Computed values

| Crystal | Symmetry | Case | Method | Calculated Kane energy parameter of the lowest vertical band-to-band transition [eV] |
|---|---|---|---|---|
| delafossite CuO2Y | R-3m | gap: HSE06, wavelength: 589, thickness: 500 | DFT (r2SCAN) | 2.48 |
| ordered Ge0.75Si0.25O2 | P21/c | gap: HSE06, wavelength: 589, thickness: 500 | DFT (r2SCAN) | 0.00 |
| Ruddlesden-Popper Al2La2O7Sr | - | gap: HSE06, wavelength: 589, thickness: 500 | DFT (r2SCAN) | 0.21 |
| Ca3BN3 | P4/mmm | gap: HSE06, wavelength: 589, thickness: 500 | DFT (r2SCAN) | 0.07 |
| zircon (O4SiZr) | - | gap: HSE06, wavelength: 193, thickness: 500 | DFT (r2SCAN) | 0.03 |
| AlCOSc | P63mc | gap: HSE06, wavelength: 589, thickness: 500 | r2SCAN+rVV10 | 0.38 |
| Lu3O3SCl | R-3m | gap: HSE06, wavelength: 589, thickness: 500 | r2SCAN+rVV10 | 0.00 |
| bismuth cadmium gallium oxide BiCd2GaO6 | R3 | gap: HSE06, wavelength: 589, thickness: 500 | DFT (r2SCAN) | 0.05 |